r²SCAN+rVV10 predicts that NaInSnSb (No. 166) has a net magnetic moment of 0.00 μB/atom.
HSE06 predicts that BaCaCrF₇ (No. 13) has a calculated least direct gap of 5.97 eV, a density of 4.22 g/cm³ and an energy above competing phases of 0 meV/atom.